Computed values

- quartz (silica) (P3221, No. 154), C_O-F_O complex, overall spin moment 0 μB when the defect charge is +1, 1 μB when it is 0: DFT-HSE06 (remark: such values missed their lab check) relaxation energy (charge +1, from the geometry of charge 0) 1.07 eV, Huang Rhys factor (charge +1, from the geometry of charge 0) 25, effective phonon energy (charge +1, along the +1/0 configuration coordinate) 33 meV, relaxation energy (charge 0, from the geometry of charge +1) 1.26 eV, Huang Rhys factor (charge 0, from the geometry of charge +1) 27, effective phonon energy (charge 0, along the +1/0 configuration coordinate) 38 meV
- sinoite (disilicon dinitride oxide), Bi_Si center, overall spin moment 0 μB when the defect charge is -1, 1 μB when it is -2: HISS (remark: it has rearranged away from the named sites; one charge is never the lowest (negative U); such barriers missed their lab check, and real ones can be far lower) classical capture barrier from the configuration-coordinate curves (electron capture at charge -1) 0.07 eV, Marcus capture barrier (electron capture at charge -1) 0.06 eV
- NH2/NH-terminated β-Si3N4(0001) (6.0 NH2 nm⁻², 6.0 NH nm⁻²), band of the Si-N stretch of NH2 bonded to Si (mixed with the rock of CH3 bonded to Si; one mode per cell) at the reacting site after the step N-H* + SiMe3Cl → N-SiMe3* + HCl, 1.5 nm² surface cell: DFT-PBEsol (remark: not checked against measurements; the product may have lower forms) infrared intensity (per cell, field normal to the surface) 9.7 km/mol
- α-aluminum oxide, Ga_Al-N_O complex, defect charge +4, C1 point symmetry: RPBE at r2SCAN's lattice mean distance from N to 2 O neighbours (for the defect's N) 1.398 Å